Simulation summary

am-SiO2 with a surface OH concentration of 4.1 per nm², C atom (in a molecule with no bond to the surface; bonded to 2 F and C; one of 2 alike) of intact adsorbed hexafluorobutadiene, adsorbed at an areal density of 0.69/nm² | r²SCAN on r²SCAN+rVV10 geometries (remark: one small patch, and a learned potential made the glass; the surface is metastable, as it has a lower form) | ground-state Bader charge of C: 1.29 e | Bader charge on C in the core-hole state, including the charge of the hole: 0.30 e | increase in the adsorbate's Bader electron population with the core hole (an overestimate of the charge transfer): 0.06 | max–min spread in initial-state C 1s chemical shifts among like atoms: 0.09 eV
gaseous 1-methylcyclopentadiene (MeCpH), C atom (bonded to 3 C), isolated molecule | r²SCAN on r²SCAN+rVV10 geometries | ground-state Bader charge of C: -0.14 e | Bader charge on C in the core-hole state, including the charge of the hole: -1.16 e
am-Al2O3 with a surface OH concentration of 7.2 per nm², C atom (bonded to O and 2 C; C-O 1.27 Å, C-C 1.39 to 1.54 Å) of intact adsorbed hexafluoroacetylacetone (enol), adsorbed at an areal density of 0.90/nm² | r²SCAN on r²SCAN+rVV10 geometries (remark: one small patch, and a learned potential made the glass; the surface is metastable, as it has a lower form; less sure, as electrons probably drifted into a level that the hole pulls down) | Bader charge on C in the core-hole state, including the charge of the hole: -0.26 e | increase in the adsorbate's Bader electron population with the core hole (an overestimate of the charge transfer): 0.32
bare, unpassivated (100) TiN, C atom (bonded to O and 2 C) of intact adsorbed acetylacetone (enol), adsorbed at an areal density of 0.86/nm² | r²SCAN on r²SCAN+rVV10 geometries | ground-state Bader charge of C: 0.49 e | Bader charge on C in the core-hole state, including the charge of the hole: -0.60 e | increase in the adsorbate's Bader electron population with the core hole (an overestimate of the charge transfer): 0.66
bare, unpassivated (110) RuAl, C atom (in CH3; bonded to 3 H, and to 2 Ru and Al of the surface) of reacted ZnMe2 (split into CH3Zn (on Ru) and CH3 (on Al and Ru)), adsorbed at an areal density of 1.00/nm² | r²SCAN on r²SCAN+rVV10 geometries (remark: other products may be lower) | ground-state Bader charge of C: -0.59 e | Bader charge on C in the core-hole state, including the charge of the hole: -1.27 e | increase in the adsorbate's Bader electron population with the core hole (an overestimate of the charge transfer): 0.66
bare (111)-oriented iridium surface, C atom (in C9H15Pt; bonded to H, 2 C and Pt; one of 2 alike) of the adsorbed product of the step Pt(MeCp)Me3 → C9H15Pt* + H* (Pt(MeCp)Me3 dissociates at a C-H bond of the ring's methyl), adsorbed at an areal density of 0.98/nm² | r²SCAN on r²SCAN+rVV10 geometries (remark: the product may have lower forms) | ground-state Bader charge of C: -0.16 e | Bader charge on C in the core-hole state, including the charge of the hole: -1.23 e | increase in the adsorbate's Bader electron population with the core hole (an overestimate of the charge transfer): 0.74
Ru(0001) slab with H adatoms in threefold fcc sites at full monolayer coverage, C atom (in CHF; bonded to H and F, and to 2 Ru of the surface) of reacted CF (turned into CHF (with H from the slab, on Ru)), adsorbed at an areal density of 0.99/nm² | r²SCAN on r²SCAN+rVV10 geometries (remark: other products may be lower) | ground-state Bader charge of C: 0.22 e | Bader charge on C in the core-hole state, including the charge of the hole: -0.42 e | increase in the adsorbate's Bader electron population with the core hole (an overestimate of the charge transfer): 1.03
hydroxylated m-HfO2(-111) slab with 2.3 singly coordinated and 2.3 bridge-bonded OH groups per nm² of surface, C atom (in C6H17HfN2; bonded to 3 H and C; one of 2 alike) of the adsorbed product of the step O-Hf(NEtMe)3* → O-HfH(NEtMe)2* + MeN=CHMe (earlier: Hf(NEtMe)4 binds at O-H and loses NEtMe as HNEtMe), adsorbed at an areal density of 0.76/nm² | r²SCAN on r²SCAN+rVV10 geometries (remark: the product may have lower forms) | ground-state Bader charge of C: 0.02 e | Bader charge on C in the core-hole state, including the charge of the hole: -1.11 e | increase in the adsorbate's Bader electron population with the core hole (an overestimate of the charge transfer): 0.11 | max–min spread in initial-state C 1s chemical shifts among like atoms: 0.18 eV
4H-SiC, N on the C site neighboring a Si-site vacancy, 4H polytype, charge -3, on the Si site with 4 C at 1.88 to 1.89 Å and the C site with 4 Si at 1.88 to 1.90 Å, atom: C with 3 Si at 1.77 to 1.78 Å, 2.1 Å from the defect | DFT (r2SCAN) | ground-state Bader charge of C: -2.65 e | Bader charge difference Δq of C (defective minus pristine crystal): 0.08 e
O(2×1)/Mo(110) with threefold-hollow adsorption at θ_O = 0.5, C atom (bonded to 2 H, C and S) of intact adsorbed HexSH, adsorbed at an areal density of 0.89/nm² | r²SCAN on r²SCAN+rVV10 geometries (remark: at best metastable, as a reacted form is lower) | ground-state Bader charge of C: -0.11 e | Bader charge on C in the core-hole state, including the charge of the hole: -1.09 e | increase in the adsorbate's Bader electron population with the core hole (an overestimate of the charge transfer): 0.68
gaseous 1-ethylcyclopentadiene (EtCpH), C atom (bonded to H and 2 C; C-C 1.35 to 1.46 Å; the higher in binding energy of 2 such), single molecule in vacuum | r²SCAN on r²SCAN+rVV10 geometries | ground-state Bader charge of C: -0.09 e | Bader charge on C in the core-hole state, including the charge of the hole: -1.21 e
Si0.5Ge0.5(100)-(2×1), with one H on each dimer atom, C atom (bonded to H, C and N; one of 2 alike) of intact adsorbed 1,3-dimethylimidazol-2-ylidene, coverage 0.82 per nm² | r²SCAN on r²SCAN+rVV10 geometries (remark: one random arrangement of the alloy; at best metastable, as a reacted form is lower; a bond of the surface opens) | ground-state Bader charge of C: 0.45 e
Cl/Si(100)-(2×1) (1 ML, one Cl per dimer atom), C atom (in CH3; bonded to 3 H, and to Si of the surface) of reacted HfCp2Me2 (split into C11H13ClHf (with Cl from the slab, with no bond to the surface) and CH3 (on Si)), adsorbed at an areal density of 0.85/nm² | r²SCAN on r²SCAN+rVV10 geometries (remark: other products may be lower) | ground-state Bader charge of C: -0.73 e | Bader charge on C in the core-hole state, including the charge of the hole: -1.44 e | increase in the adsorbate's Bader electron population with the core hole (an overestimate of the charge transfer): 0.26
bare (0001) face of beta-Si3N4, C atom (in C3H9Si; bonded to 3 H and Si, and to Si of the surface) of the adsorbed product of the step SiMe3(NMe2) → SiMe3* + NMe2*, adsorbed at an areal density of 0.67/nm² | r²SCAN on r²SCAN+rVV10 geometries (remark: the surface is metastable, as it has a lower form; the product may have lower forms) | ground-state Bader charge of C: -1.04 e | Bader charge on C in the core-hole state, including the charge of the hole: -1.58 e | increase in the adsorbate's Bader electron population with the core hole (an overestimate of the charge transfer): 0.24
hydroxylated (-111) surface of monoclinic ZrO2 with 4.5 bridging OH groups per nm², C atom (in C4H9S; bonded to 2 H, C and S) of reacted BuSH (split into C4H9S (on Zr) and H (on O)), adsorbed at an areal density of 0.75/nm² | r²SCAN on r²SCAN+rVV10 geometries (remark: other products may be lower) | ground-state Bader charge of C: -0.04 e | Bader charge on C in the core-hole state, including the charge of the hole: -1.06 e | increase in the adsorbate's Bader electron population with the core hole (an overestimate of the charge transfer): 0.19
gaseous 4-methylamino-3-penten-2-one (Hacnac), C atom (bonded to N and 2 C), single molecule in vacuum | r²SCAN on r²SCAN+rVV10 geometries | ground-state Bader charge of C: 0.48 e | Bader charge on C in the core-hole state, including the charge of the hole: -0.69 e